Simulation summary

Crystal	Symmetry	Case	Theory	Remark	Result
clean α-Al2O3(0001) surface	-	reaction NH3 → NH2* + H* (dissociative adsorption), A = 1.37 nm² per surface cell	transition-state theory on RPBE//r2SCAN+rVV10	r2SCAN+rVV10 missed its lab check on barriers	log10 of the rate constant in s⁻¹ from the adsorbed state at 100 °C 0.0; log10 of the rate constant in s⁻¹ from the adsorbed state at 200 °C 2.3; log10 of the rate constant in s⁻¹ from the adsorbed state at 300 °C 3.9; log10 of the rate constant in s⁻¹ from the adsorbed state at 400 °C 5.0
amorphous InGaZnO4 of low density (4.75 g/cm³)	-	O atom (bonded to 1 In and 2 Ga at 1.86 to 2.16 Å), defect-free, quenched sample 2	r²SCAN	such values missed their lab check; a learned potential made the glass	electric quadrupole coupling constant C_Q of the O-17 nucleus 5.04 MHz; asymmetry parameter of the nuclear quadrupole interaction 0.48
second transition state in the aqueous cleavage of the Si-N bond of Si(OH)3-NHSiH3 (a cluster model of silicon nitride) by HF with H3O⁺	-	3 further explicit waters, etchant at 1 mol/L, its parts already together, associative path; at this point: Si-N breaks	ωB97M-V/SMD//B3LYP-D4	-	WBI of the Si–N bond to the leaving group 0.21; partial charge on the central Si from IAO population analysis 1.95 e; net atomic charge of the leaving N from IAO population analysis -0.97 e
zinc-blende SiC	-	Pd substituting for C (Pd_C), charge +2, defect conc. 1E20 cm-3, w/o free-carrier scattering	HSE06 (partly with r2SCAN force constants) + T-matrix and Boltzmann transport	the same calculation in r2SCAN missed its lab check on dopants that give free carriers; the defect's scattering is probably a little low; may not be converged in the phonon mesh; from a small supercell, whose images affect the defect strongly	lattice thermal conductivity reduction at 300 K 63 %; defect-induced thermal resistivity at 300 K 3.1 m K/kW
amorphous SiO2 with a methylated surface, used as a model of SiOCH, having 2.8 Si-CH3 and 1.4 OH per square nanometer	-	tetrakis(dimethylamido)titanium adsorbed, A = 1.45 nm² per cell	transition-state theory on rev-vdW-DF2//r2SCAN+rVV10	not checked against measurements; one patch of a glass that a learned potential made; the slab may have a lower form	Arrhenius parameter Ea of molecular desorption at 250 °C 0.78 eV; log10 of the first-order rate constant for molecular desorption in s⁻¹ at 150 °C 10.1; log10 of the first-order rate constant for molecular desorption in s⁻¹ at 250 °C 11.9; log10 of the first-order rate constant for molecular desorption in s⁻¹ at 350 °C 13.0
overlayer of Al(CH3) on Al-terminated Al3Ta(110)	-	in-plane cell area 1.4 nm²	optB88-vdW//rev-vdW-DF2	not checked against measurements	average formation energy per adsorbate at a coverage of 0.7 nm⁻², relative to bulk Al and gas-phase CH4 and H2 0.58 eV; average formation energy per adsorbate at a coverage of 5.7 nm⁻², relative to bulk Al and gas-phase CH4 and H2 0.13 eV; average formation energy per adsorbate at a coverage of 8.6 nm⁻², relative to bulk Al and gas-phase CH4 and H2 0.12 eV; average formation energy per adsorbate at a coverage of 9.3 nm⁻², relative to bulk Al and gas-phase CH4 and H2 0.20 eV; average formation energy per adsorbate at a coverage of 10.0 nm⁻², relative to bulk Al and gas-phase CH4 and H2 0.30 eV; average formation energy per adsorbate at a coverage of 11.5 nm⁻², relative to bulk Al and gas-phase CH4 and H2 0.52 eV
bare monoclinic WO3(001)	-	surface O atom (bonded to 2 W; 1.8 Å below the surface's top heavy atom; one of 8 alike)	r2SCAN on r2SCAN+rVV10 geometries	-	ground-state Bader charge of O -1.08 e; Bader charge of O with the core hole (hole charge included) -0.70 e
gas-phase reaction MoO2F2 → MoO2F + F	-	-	CCSD(T)//PBE0-D3(BJ)	-	ΔH_rxn at 298 K 537.6 kJ mol⁻¹
2H-WS2	-	Si at an interstitial site (Si_i)	r2SCAN+rVV10 with HSE06 band edges	a lower state may be missing	(+1/+2) CTL above the VBM 0.83 eV; (+1/+2) CTL below the CBM 0.75 eV
slab model of the tetragonal HfO2 (112) surface (P42/nmc, free-standing, 8 cation layers)	-	Miller indices referred to a 3.6 × 3.6 × 5.2 Å cell, under +1.5% biaxial strain, clean surfaces	r2SCAN+rVV10	not checked against measurements	tension-positive in-plane stress of the strain-matched bulk in the direction of the 5.12 Å cell edge 7.11 GPa; yy component of the bulk stress tensor at equal strain (x along the 5.12 Å cell vector, z along the film normal, positive for tension) 1.35 GPa; magnitude of the in-plane shear component of the bulk stress tensor at the same strain (x along the 5.12 Å cell vector) 0.05 GPa
gas-phase abstraction TiCpCl3 + CH3 → TiCpCl2 + CH3Cl	-	-	CCSD(T)//ωB97X-D3(BJ)	the same calculation in ωB97M-V missed its lab check on transition metals' reaction enthalpies	heat of reaction ΔH at 298 K 7.2 kJ mol⁻¹
amorphous indium gallium zinc oxide with an atomic ratio of In:Ga:Zn = 1:1:2	-	Ga atom (neighbours O at 1.81, 1.83 and 1.84 Å; H at 1.65 Å; nearest metal Zn at 2.91 Å; 1.65 Å from the defect) at an O vacancy holding one H (charge -1; as H on metal; the missing O was bonded to 1 In, 1 Ga and 2 Zn; nearest metals Zn at 2.0 Å, Ga at 2.0 Å, In at 2.1 Å, Zn at 2.3 Å and Zn at 3.4 Å)	LAK ΔSCF on r2SCAN geometries	not checked against measurements; a learned potential made the glass; it may ionize in a larger cell; metals trap two of the electrons, and in HSE06 such forms are almost never as stable as charge +1; without the cell's charged background, about 0.2 eV higher per unit of positive charge	ΔBE(Ga 2p) relative to the Ga mean in the defect-free film -0.20 eV
the gas-phase dissociation SiH3(CF3)⁺ → SiH2(CF3) + H⁺	-	-	ωB97M-V//ωB97X-D3(BJ)	not checked against measurements; the ion is at best metastable	energy change on dissociation at 0 K 6.61 eV
Si0.5Ge0.5(100)-(2×1), with one H on each dimer atom	-	GeH4 adsorbed, 1.22 nm² cell	transition-state theory on r2SCAN+rVV10	not checked against measurements; one random arrangement of the alloy	log10 of the first-order rate constant for molecular desorption in s⁻¹ at 150 °C 12.8
reaction Rh(cod)(Cp)* → Rh(cyclo[CCHCHCHCH])(cod)* + H* on Rh(111) precovered with 10.2 H per nm²	-	1.57 nm² cell, cod: 1,5-cyclooctadiene	RPBE//rev-vdW-DF2	the barrier may be too high, as the path starts above the reactants' lowest state	ΔETS relative to the clean surface (gas-phase reference for both) 0.12 eV
W at the coincidence interface of Rh(111) with N-terminated TiN(111)	-	one solute atom per 1.00 nm², matched at 16:13 surface cells, rotated by 13.9°, TiN strained by -0.4% and -0.4%	r²SCAN	not checked against measurements; an idealized interface, with no sites tried inside the TiN	ΔE_seg for the most stable segregation site, bulk Rh substitutional reference (negative = attractive) -0.33 eV
titanium–nickel neutral-atom pair in isolation	-	lowest-energy electronic solution found, vs. two non-interacting atoms	scalar-relativistic r2SCAN	not checked against measurements; r2SCAN's free Ti atom has a configuration that isn't the lowest in CCSD(T)	two-body interaction energy at 0.8 Å separation 171.3 eV; two-body interaction energy at 0.9 Å separation 101.6 eV; two-body interaction energy at 1 Å separation 59.90 eV; two-body interaction energy at 1.1 Å separation 34.31 eV; two-body interaction energy at 1.2 Å separation 18.84 eV; two-body interaction energy at 1.3 Å separation 9.674 eV
amorphous Si3N4 film surface with NH2 and NH site densities of 4.3 and 4.3 nm⁻², respectively	-	reaction Mo(PhEt)2 → Mo(PhEt)* + PhEt (Mo(PhEt)2 = bis(ethylbenzene)molybdenum) at a full inhibitor layer of acetylacetone (enol) (bound by Hacac + NH2* → C5H7O2* + NH3; 3.4 per nm²), less one molecule per cell,, in-plane cell area 1.16 nm², pressure of the gas 10 Pa	transition-state theory on optB88-vdW//r2SCAN+rVV10	not checked against measurements; crowded by its periodic images; from a constrained structure, not a true saddle; its edge-sharing tetrahedra may be unusually reactive; one patch of a glass that a learned potential made; the slab has a lower form; the true top may be higher; with estimated vibrations	decadic logarithm of the rate coefficient in s⁻¹ for reaction out of the adsorbed state at 250 °C -21.7
gas-phase reaction Mo(CO)5(PH3) → Mo(CO)5 + PH3	-	-	CCSD(T)//PBE0-D3(BJ)	-	BDE_298 143.0 kJ mol⁻¹
Al-doped HfO2/SiO2 on Si(001)	-	Si dangling bond (backed by three Si) (charge +1; 1.0 Å into the Si from the Si/SiO2 interface at the channel's lower face; nearest its centre are Si at 0.0 Å, Si at 2.3 Å and Si at 2.3 Å) in a stack	PBEsol on HSE06 geometries	atoms' shifts narrowly missed their lab check; one small model of the interface	average initial-state Si 2p BE shift due to the defect for the 2 atoms in the lower-valued of 2 groups 4.0 Å from its center 0.18 eV; defect-induced Si 2p BE shift without final-state effects (one atom 4.0 Å from the defect center, higher signed value of the 2 site types there) 0.25 eV; defect-induced initial-state O 1s core-level shift for one atom 4.0 Å from the defect center 0.06 eV
wurtzite GaN	P63mc	F on N's site next to Li on Ga's site, in its lowest form at each charge	HSE06	not checked against measurements	minimum principal component of the elastic dipole tensor, charge state +1, Fermi level at the valence band maximum (positive for expansion) 3.7 eV; middle eigenvalue of the elastic dipole tensor, charge state +1, EF at the valence band maximum (positive for lattice expansion) 8.9 eV; largest principal value of the elastic dipole tensor in charge state +1 with the Fermi level at the VBM (positive for lattice expansion) 10.1 eV
Ca-doped SrZrO3 perovskite (4 Ca replacing Sr per 8 f.u.)	-	one stress-free SQS supercell, Pm symmetry, apc ≤ bpc ≤ cpc	PBEsol on r2SCAN+rVV10 geometries	this method missed its lab check	ε∞,aa 4.64; high-frequency relative permittivity ε∞ in the b direction 4.68; optical-frequency dielectric constant for E ∥ c 4.72
Si(100)-(2×1), with one NH2 and one H on each dimer, and every NH2 on the same side of the row	-	Mo atom (bonded to 2 O and 2 Cl, and to 2 N of the surface) of intact adsorbed MoO2Cl2, coverage 0.85 per nm²	r2SCAN+rVV10	at best metastable, as a reacted form is lower	shortest Mo-O bond distance 1.68 Å; distance from Mo to its farthest bonded O neighbor 1.71 Å; shortest Mo-Cl bond distance 2.31 Å; distance from Mo to its farthest bonded Cl neighbor 2.42 Å; closest Mo–N contact distance to the surface 2.35 Å; longest Mo–N(surf) bond length 2.59 Å
rutile SnO2	-	Al substituting for Sn (Al_Sn), charge +1, spin 1, about C1 symmetry, nucleus: O with 1 Al at 2.09 Å and 2 Sn at 2.21 to 2.23 Å, with the most spin, mean of 2 alike	HSE06	-	¹⁷O principal hyperfine coupling constant (smallest in magnitude) 37.1 MHz; ¹⁷O A-tensor eigenvalue of intermediate magnitude 39.3 MHz; ¹⁷O principal hyperfine coupling constant (largest in magnitude) -157 MHz; core-polarisation term of the isotropic ¹⁷O HFCC 57.2 MHz